According to r2SCAN+rVV10, the reaction Ru(chd)(CO)3 → Ru(chd)(CO)2* + CO (Ru(chd)(CO)3 = tricarbonyl(1,3-cyclohexadiene)ruthenium) at a full inhibitor layer of (dimethylamino)trimethylsilane (bound by SiMe3(NMe2) + H* → SiC3H9* + C2H7N; 0.7 per nm²) on methylated amorphous SiO2 as a model for SiOCH, with 2.8 Si–CH3 nm⁻² and 1.4 OH nm⁻² (slab cell with a surface area of 1.45 nm²) (remark: one patch of a glass that a learned potential made; the slab may have a lower form) has a Bader charge of the reacting O atom at the transition state of -1.67 e, a Bader charge of the reacting Ru atom at the transition state of 0.80 e and a Bader charge of the reacting C atom at the transition state of 1.16 e.

According to r2SCAN+rVV10, the reaction SnCl4 → SnCl3* + Cl* on a-Al2O3 slab with 7.2 surface OH per nm² (slab cell with a surface area of 1.11 nm²) (remark: one patch of a glass that a learned potential made; other bonds change too; the slab has a lower form) has a Bader charge of the reacting O atom at the transition state of -1.50 e, a Bader charge of the reacting Al atom at the transition state of 2.58 e, a Bader charge of the reacting Sn atom at the transition state of 2.27 e and a Bader charge of the reacting Cl atom at the transition state of -0.83 e.

According to r2SCAN+rVV10, the reaction O-H* + Ru(tmm)(CO)3 → O-Ru(CO)3(tmm·H)* (Ru(tmm)(CO)3 = tricarbonyl(trimethylenemethane)ruthenium) at a full inhibitor layer of acetylacetone (enol) (bound by Hacac + OH* → C5H7O2* + H2O; 3.1 per nm²), less one molecule per cell, on a-Ta2O5 slab with 4.7 surface OH per nm² (slab cell with a surface area of 1.27 nm²) (remark: one patch of a glass that a learned potential made; the slab has a lower form) has a Bader charge of the reacting O atom at the transition state of -1.23 e, a Bader charge of the reacting H atom at the transition state of 0.29 e, a Bader charge of the reacting Ru atom at the transition state of 0.96 e and a Bader charge of the reacting C atom at the transition state of -0.22 e.

At the r2SCAN+rVV10 level, the reaction O-H* + Ru(tmm)(CO)3 → O-Ru(CO)3(tmm·H)* (Ru(tmm)(CO)3 = tricarbonyl(trimethylenemethane)ruthenium) at a full inhibitor layer of 3-hexyne (bound by hexyne + H* → C6H11*; 2.5 per nm²) on amorphous HfO2 with 6.7 OH per nm² (1.19 nm² cell) (remark: one patch of a glass that a learned potential made) shows a Bader charge of the reacting O atom at the transition state of -1.28 e, a Bader charge of the reacting H atom at the transition state of 0.46 e, a Bader charge of the reacting Ru atom at the transition state of 1.01 e and a Bader charge of the reacting C atom at the transition state of -0.18 e.

According to r2SCAN+rVV10, the reaction O-H* + MoCl5 → O-MoCl4* + HCl at a full inhibitor layer of trimethoxy(propyl)silane (bound by Si(nPr)(OMe)3 + H* → SiC5H13O2* + CH4O; 2.0 per nm²), less one molecule per cell, on a-TiO2 slab with 4.1 surface OH per nm² (slab cell with a surface area of 1.46 nm²) (remark: one patch of a glass that a learned potential made) has a Bader charge of the reacting O atom at the transition state of -1.11 e, a Bader charge of the reacting H atom at the transition state of 0.52 e, a Bader charge of the reacting Mo atom at the transition state of 2.21 e and a Bader charge of the reacting Cl atom at the transition state of -0.50 e.

At the r2SCAN+rVV10 level, the reaction O-H* + Sn(tBu)(NMe2)3 → O-Sn(tBu)(NMe2)2* + HNMe2 (first ligand exchange) on hydroxyl-covered β-Ga2O3(010) surface bearing 5.8 terminal and 5.8 bridging OH groups nm⁻² (lateral cell area of 1.37 nm²) (remark: other bonds change too) shows a Bader charge of the reacting O atom at the transition state of -1.28 e, a Bader charge of the reacting H atom at the transition state of 0.58 e, a Bader charge of the reacting Sn atom at the transition state of 1.89 e and a Bader charge of the reacting N atom at the transition state of -1.22 e.

At the r2SCAN+rVV10 level, the reaction [C5H7O2]* + RuCpEt(CO)2 → [C5H7O2]Ru(C5H5)Et(CO)* + CO (RuCpEt(CO)2 = dicarbonyl(cyclopentadienyl)(ethyl)ruthenium) at a full inhibitor layer of acetylacetone (enol) (bound by Hacac + NH2* → C5H7O2* + NH3; 3.4 per nm²) on a-Si3N4 with an areal density of 4.3 per nm² for NH2 and 4.3 per nm² for NH (slab cell with a surface area of 1.16 nm²) (remark: an unconfirmed saddle; one patch of a glass that a learned potential made; the slab has a lower form) shows a Bader charge of the reacting O atom at the transition state of -1.17 e, a Bader charge of the reacting Ru atom at the transition state of 0.93 e and a Bader charge of the reacting C atom at the transition state of 0.99 e.

At the r2SCAN+rVV10 level, the reaction O-H* + Ru(tmm)(CO)3 → O-Ru(CO)3(tmm·H)* (Ru(tmm)(CO)3 = tricarbonyl(trimethylenemethane)ruthenium) at a full inhibitor layer of acetylacetone (enol) (bound by Hacac + OH* → C5H7O2* + H2O; 3.0 per nm²), less one molecule per cell, on hydroxylated (-111) surface of monoclinic ZrO2, with 4.5 bridging OH groups per nm² (slab cell with a surface area of 1.33 nm²) (remark: the reference layer relaxed to a lower form) shows a Bader charge of the reacting O atom at the transition state of -1.21 e, a Bader charge of the reacting H atom at the transition state of 0.33 e, a Bader charge of the reacting Ru atom at the transition state of 0.98 e and a Bader charge of the reacting C atom at the transition state of -0.20 e.

At the r2SCAN+rVV10 level, the reaction O-H* + Ru(EtCp)2 → O-Ru(EtCp)* + EtCpH (Ru(EtCp)2 = bis(ethylcyclopentadienyl)ruthenium) on a-Si2N2O (NH2: 1.7 nm⁻², OH: 3.4 nm⁻², NH: 3.4 nm⁻²) (slab cell with a surface area of 1.18 nm²) (remark: one patch of a glass that a learned potential made; the slab has a lower form) shows a Bader charge of the reacting O atom at the transition state of -1.55 e, a Bader charge of the reacting H atom at the transition state of 0.29 e and a Bader charge of the reacting Ru atom at the transition state of 0.79 e.

At the r2SCAN+rVV10 level, the reaction [O]* + MoCl5 → Cl* + [O]MoCl4 at a full inhibitor layer of CF3COOH (bound by CF3COOH → C2OF3* + O* + ½ H2; 3.9 per nm²) on bare Mo(110) slab (slab cell with a surface area of 1.54 nm²) shows a Bader charge of the reacting O atom at the transition state of -0.84 e and a Bader charge of the reacting Cl atom at the transition state of -0.48 e.

According to r2SCAN+rVV10, the reaction [C2H3O2]* + Ru(cymene)(chd) → [C2H3O2]Ru(cymene)* + chd (Ru(cymene)(chd) = (1,3-cyclohexadiene)(p-cymene)ruthenium) at a full inhibitor layer of acetic acid (bound by AcOH → C2H3O2* + ½ H2; 7.6 per nm²), less one molecule per cell, on bare Ru(0001) slab (slab cell with a surface area of 1.57 nm²) (remark: a spectator ligand has slipped on or left its metal; an unconfirmed saddle) has a Bader charge of the reacting O atom at the transition state of -1.26 e and a Bader charge of the reacting Ru atom at the transition state of 0.88 e.